At the DFT (PBEsol) level, W replacing Ni in Ni<sub>2</sub>Si (Pnma, orthorhombic) (Ni 4c site with nearest-neighbor Si at 2.29 Å) (remark: not checked against measurements) shows a formation energy relative to that of W's most stable site (extreme Ni-rich limit, where a native defect costs no energy) of 0.85 eV, a formation energy relative to that of W's most stable site (extreme Si-rich limit, where a native defect costs no energy) of 0.50 eV and a formation energy relative to that of W's most stable site (chemical potentials midway between their two extremes) of 0.50 eV.
At the DFT (PBEsol) level, W replacing Al in Al<sub>3</sub>Zr (I4/mmm, tetragonal) (Wyckoff position 4c (Al), D0_23 phase) (remark: not checked against measurements) shows a formation energy relative to that of W's most stable site (extreme Al-rich limit, where a native defect costs no energy) of 2.48 eV, a formation energy relative to that of W's most stable site (extreme Zr-rich limit, where a native defect costs no energy) of 0.11 eV and a formation energy relative to that of W's most stable site (chemical potentials midway between their two extremes) of 0.74 eV.